Computed values

Sc5Rh6Ga (space group Immm), (001) surface, 13.3 Å thick film; r2SCAN+SOC; work function: 4.0 eV
La2Ag4AlCdIn2 (space group P4mm); HSE06; calculated band gap: 0.0 eV
BaSr2MgSi2O8 (space group P-3m1), gallium incorporated on the silicon sublattice, 1 of 6 replaced; HSE06; calculated widest gap near the Fermi level: 5.633 eV; calculated gap between filled and empty levels: 0.581 eV; net spin moment of the cell: 1 μB; largest spin moment on one atom: 0.602 μB
GaAl3P2As2 (space group P3m1), (11-20) surface, 7.9 Å thick film; r2SCAN+rVV10; ionization energy: 5.8 eV
In6AlN7 (space group R3m), germanium incorporated on the nitrogen sublattice (site 5 of 7), Ge doping level: 14.3%; PBEsol (remark: doubtful); net spin moment of the cell: 0.159 μB; largest spin moment on one atom: 0.066 μB
La3Au3Sb4 (space group I-43d), bismuth incorporated on the antimony sublattice, 1 of 16 replaced; PET-OMAD-S (machine-learned potential); substitution energy: 0.4 eV
Ti3Sb (space group I4/mmm), lead incorporated on the antimony sublattice, 1 of 9 replaced; r2SCAN; lattice constant a: 4.068 Å; lattice constant c: 8.674 Å; mean distance from the doped site to its 12 nearest neighbours: 2.977 Å; change in volume per atom: 0.451 %
Co2Se2BrCl (space group P-1); rVV10 (remark: doubtful: it relaxed to a cell whose proportions differ from the given one's by over 8%); bulk modulus: 40 GPa
Ba2CaRuO6 (space group Fm-3m), (110) surface, 8.8 Å film; PBEsol (remark: not the ground state); density of states within about 0.2 eV of the Fermi level: 0.235 states/eV per atom; spin polarisation near the Fermi level: 77.03 %; largest spin moment on one atom: 1.520 μB
La5Ru2Sn (space group Fmmm), neutral oxygen interstitial, 32-atom host supercell; r2SCAN; density of states within about 0.4 eV of the Fermi level: 0.749 states/eV per atom
Hf4InGaN2 (space group P-6m2); PBEsol; lowest optical phonon at the zone centre (negative if imaginary): 54.39 cm⁻¹
WC-type TaN, phosphorus incorporated on the nitrogen sublattice, 1 of 18 replaced; PBEsol; substitution energy: 3.1 eV
Fe3Co3Pt2Ni2 (space group P4mm), (110) surface, 3.9 Å thick film; PBEsol; density of states within about 0.2 eV of the Fermi level: 1.093 states/eV per atom; spin polarisation near the Fermi level: -55.05 %; largest spin moment on one atom: 2.955 μB
NaCa3Bi2H (space group Immm); PET-OMat-S (machine-learned potential); lowest optical phonon at the zone centre (negative if imaginary): -93.76 cm⁻¹
Sr3ZnTaNbO9 (space group P3m1); MACE-MPA-0+D3(BJ) (machine-learned potential); energy of formation: -3.0 eV/atom
TiSe2 (space group R-3m), 2D form, 3 monolayers; LDA (remark: doubtful); work function: 5.6 eV